DFT results

| Compound | Space group | Functional | ρλ product along the least favorable axis [×10⁻¹⁶ Ω m²] |
|---|---|---|---|
| La6GaAl2 | Immm | DFT (r2SCAN) | 40.7 |
| Y3Zr2Zn3 | Immm | DFT (r2SCAN) | 40.7 |
| Ti10NiSb5 | I422 | DFT (r2SCAN) | 46.3 |
| Hf6CoPt2 | Amm2 | DFT (r2SCAN) | 43.5 |